rhombohedral RbKAs in #166 by r2SCAN → cell volume per atom 35.8 Å3/atom